Crystal, Symmetry, Functional, Energy of mixing from PtI2Br and PtBrCl2 in the C2/c structure [meV/atom]
PtIBrCl, C2, PBEsol, 5.692